Computed values

vdW-DF-cx predicts that a (101̄0)-oriented hexagonal titanium monocarbide surface [P6₃/mmc] (12.4 Å slab) (remark: doubtful: it includes the strain energy of another functional's geometry) has a specific surface energy of 2.26 J/m2. When TiC (Fm-3m) is measured, the mean surface energy is 1.19 J/m² (face).
r2SCAN+rVV10 gives a neutral Si vacancy (site 7 of 9) in GeSi9 [Cm] (30-atom cell, Si-rich) (remark: doubtful: it includes the strain energy of another functional's geometry) a ΔEf of 4.09 eV.
r²SCAN predicts that the Te_As defect (next to 1 Al and 3 Ga) in orthorhombic Ga₂AlAs₃ [Imm2] (+0.75% biaxial strain in the (001) plane, 1/15 doping) (remark: doubtful: it includes the strain energy of another functional's geometry) has an energy of substitution of 1.36 eV.
MACE-MPA-0 (machine-learned potential) predicts that monoclinic YSc₃In₂P₃N₃ [C2/m] has a mean atomic volume of 17.6 Å³ per atom.
PBE predicts that a (0001)-oriented trigonal Nb₂Mn surface [P3̄m1] (14.2 Å slab) (remark: doubtful) has a calculated bandgap of 0.00 eV.
PBEsol gives monoclinic NbVO₅ [Cm] a mean atomic volume of 13.0 Å³ per atom.
WC gives a (110)-oriented table salt surface (18.1 Å slab) (remark: doubtful: it includes the strain energy of another functional's geometry) a specific surface energy of 0.33 J/m2. When NaCl (Fm-3m) is measured, the surface energy is 0.3 J/m² (experimental).
PBE gives the Cl_P defect in ThCr2Si2-type LaCo₂P₂ [I4/mmm] (doped with 10% chlorine) a DOS near EF (about ±0.4 eV) of 0.805 states/eV per atom.
rVV10 predicts that orthorhombic Co₃NiB₂ [Cmmm] (remark: doubtful: it includes the strain energy of another functional's geometry) has a formation energy from the elements of -0.18 eV per atom.
PBEsol predicts that a freestanding sheet of tungsten diselenide has a CBM depth below vacuum of 3.46 eV.
PBE predicts that orthorhombic CsLaSi₄ [C222₁] (remark: doubtful: it includes the strain energy of another functional's geometry) has a formation energy from the elements of -0.10 eV per atom.
rev-vdW-DF2 gives a freestanding sheet of 3R-tungsten disulphide [R3m] (3L) a CBM effective mass of 0.66 m_e.